r2SCAN+rVV10 predicts that InAlSb2 [P-4m2, tetragonal] has a formation energy from the elements of -0.21 eV/atom.
r2SCAN+rVV10 gives C5H5O2N3 [P21/m] a conduction-band density-of-states effective mass of 2.4 m₀, a 300 K effective density of conduction-band states NC of 9.2e+19 cm⁻³, a gap to the next-higher conduction band of 0.03 eV, a hole mass of 3.5 m₀, a mdh* of 3.7 m₀ and an effective density of states in the valence band at 300 K of 1.8e+20 cm⁻³.